First-principles data

## V6MoGe [Cmmm]
r²SCAN results
heat of formation: -0.19 eV atom⁻¹

## BiAsO3 [P21/c]
HSE results
calculated electronic band gap: 3.59 eV

## CrPd14In [P4/mmm]
r²SCAN results
Cr 3d orbital occupancy per atom: 4.7
centroid of the occupied Cr 3d PDOS (E_F = 0): -1.81 eV
Pd 4d orbital occupancy per atom: 9.3
centroid of the occupied Pd 4d PDOS (E_F = 0): -2.55 eV
In 5s orbital occupancy per atom: 1.1
centroid of the occupied In 5s PDOS (E_F = 0): -6.56 eV

## HoRu3B2 [P6/mmm]
r²SCAN results
450 nm reflectance: 44 %
550 nm reflectance: 44 %
633 nm reflectance: 62 %
650 nm reflectance: 64 %

## Ta3Mo(PO4)6 [R3]
r2SCAN+U results
shear modulus: 42.6 GPa
E: 104 GPa
Poisson ratio (ν): 0.22
calculated density: 4.13 g/cm³
modulus of hydrostatic compression: 61.4 GPa
universal anisotropy factor A_U: 1.4

## Cs2Au3H6 [C2/m]
r²SCAN results
volume per atom: 21.0 Å³ per atom

## Hf2WAl [P4/mmm]
r²SCAN results
mean atoms-in-molecules (AIM) basin volume for Hf: 15.4 Å^3
mean atoms-in-molecules (AIM) basin volume for W: 23.8 Å^3
mean atoms-in-molecules (AIM) basin volume for Al: 19.9 Å^3

## La5Au2In [I4/mcm]
r²SCAN results
In-site V_zz: -1.74 ×10²¹ V/m²
quadrupole asymmetry parameter for indium: 0.00
absolute value of the nuclear quadrupole coupling constant of indium: 32.5 MHz
max. NQR freq. (In): 5.42 MHz

## TaCo2Ru [P4/mmm]
r²SCAN results
450 nm reflectance: 59 %
550 nm reflectance: 59 %
633 nm reflectance: 60 %
650 nm reflectance: 59 %

## gamma′-V2O5
r²SCAN results
V 3d orbital occupancy per atom: 2.9
mean energy of the filled vanadium 3d states measured from the valence band edge: -3.47 eV
O 2p orbital occupancy per atom: 4.7
mean energy of the filled oxygen 2p states measured from the valence band edge: -2.44 eV

## LiLa2ScS5 [Cmc21]
r2SCAN shifted to the HSE06 gap results
calculated absorption threshold measured from the band-gap energy: 0.50 eV
optical absorption edge at 10 μm⁻¹ (direct transitions only): 3.32 eV
direct optical absorption coefficient α at λ = 589 nm: 0.96 per μm
photovoltaic efficiency limit of a 0.5 μm film from direct optical transitions: 15.7 %

## AuGaAl [P42/mmc]
r²SCAN results
average Bader charge of Au: -2.38 e
average Bader charge of Ga: 0.53 e
average Bader charge of Al: 1.84 e